Simulation summary

Q: What does transition-state theory on optB88-vdW//r²SCAN+rVV10 give for the reaction O-H* + TaCl5 → O-TaCl4* + HCl at a full inhibitor layer of (dimethylamino)trimethylsilane (bound by SiMe3(NMe2) + H* → SiC3H9* + C2H7N; 2.8 per nm²) on amorphous SiO₂ film surface with an areal OH density of 4.1/nm² (at a gas pressure of 10 Pa, in a 1.45 nm² simulation cell) (remark: not checked against measurements; one patch of a glass that a learned potential made; the slab has a lower form; with estimated vibrations)?
A: The log10 of the rate constant of the reaction from the adsorbed state in s⁻¹ (400 °C) is -1.5.

Q: What does r²SCAN+rVV10 give for iPrOH adsorbed on chlorinated monoclinic HfO2(-111), with 2.3 terminal Cl and 6.9 bridging Cl per nm² (coverage 0.76 per nm², intact)?
A: The net Bader charge on the adsorbate is 0.04 e and the vacuum level shift on adsorption is -0.68 eV.

Task: estimate the HSE06 on r²SCAN geometries result for an In atom (bonded to 6 O; to 5 O without the defect; 2.49 Å from the defect) at an O vacancy (charge +2; the missing O was bonded to 2 In and 2 Ga; nearest metals Ga at 2.0 Å, Ga at 2.3 Å, In at 2.5 Å, In at 2.5 Å and Ga at 3.0 Å) in InGaZnO₄ (amorphous, quench rate = 3 K/ps) (remark: such values missed their lab check, which had only other elements; a learned potential made the glass).
Answer: quadrupole coupling C_Q of ¹¹⁵In -231 MHz

Task: estimate the r²SCAN on r²SCAN+rVV10 geometries result for the reaction Si-Si + H2 → Si-H + H-Si of one molecule with one Si-Si bond in a-Si:H with 10 at.% H (H₁₂Si₁₀₈ model) (one scissile bond of 2.37 Å, chosen for a low-energy TS, Si under attack linked to 4 Si, leaving-group Si linked to 4 Si at 84°, 121° and 131° to the scissile bond) (remark: barely checked against measurements; a learned potential made the glass; other bonds change too; some cells of the glass have a lower form; probably about 0.2 eV too low, to judge by coupled cluster on molecules; the highest of 2 saddles; a higher saddle may lie on the way).
Answer: transition-state energy (relative to the free gas and the empty glass) 1.14 eV

Task: estimate the transition-state theory on r²SCAN+rVV10 (no better than guessing on published processes) result for the initial uptake of (cyclopentadienyl)tris(dimethylamido)hafnium after the inhibitor butyl(dimethylamino)dimethylsilane (100 Pa; a full layer wherever it stays) on bare Cu(111) vs. a-SiO₂ (4.1 OH/nm²) (gas-phase precursor at a pressure of 10 Pa) (remark: this method missed its lab check on sticking probabilities; first steps on ideal surfaces, not a film's selectivity; one patch of a glass that a learned potential made; the slab has a lower form; this approach missed its lab check on selectivity; uptake on Cu(111) is rough; uptake on SiO2 is rough).
Answer: log10 of the uptake rate on Cu(111) over that on SiO2 (150 °C) 1.9, log10 of the uptake rate on Cu(111) over that on SiO2 (250 °C) 1.9 and log10 of the uptake rate on Cu(111) over that on SiO2 (350 °C) 9.7

Q: What does r²SCAN+rVV10 give for polar orthorhombic (Pca2_1) Hf₀.₅Zr₀.₅O₂, La on 6.25% of cation sites, Al on 6.25% of cation sites, compensating O vacancies on 3.12% of O sites (mechanically free, single Hf₁₄Zr₁₄La₂Al₂O₆₂ SQS, monodomain, long axis as 1, polarization as 3, sign of P taken from the fluorite reference) (remark: not checked against measurements; the polar phase is strongly distorted)?
A: The elastic constant C11 is 299 GPa, the elastic constant C22 is 364 GPa, the elastic constant C33 is 367 GPa, the elastic constant C23 is 129 GPa, the elastic constant C13 is 104 GPa and the elastic constant C12 is 126 GPa.

Q: What does binary-encounter-Bethe (BEB) theory on Hartree-Fock orbitals with an ωB97M-V threshold give for gaseous IrH(chd) (name: (1,3-cyclohexadiene)hydridoiridium) (remark: not checked against measurements; Hartree-Fock's electronic state may differ from DFT's)?
A: The electron-impact ionization rate coefficient (Maxwellian electrons, kT = 2 eV) is 1e-15 m³/s, the electron-impact ionization rate coefficient (Maxwellian electrons, kT = 3 eV) is 6.3e-15 m³/s, the electron-impact ionization rate coefficient (Maxwellian electrons, kT = 5 eV) is 3.4e-14 m³/s and the electron-impact ionization rate coefficient (Maxwellian electrons, kT = 10 eV) is 1.6e-13 m³/s.

Q: What does PBE0-D3(BJ)//ωB97X-D3(BJ) give for dissociative electron attachment to gas-phase SnHBr₃ yielding SnHBr₂⁻ + Br (remark: not checked against measurements)?
A: The thermochemical threshold energy at 0 K is -0.08 eV.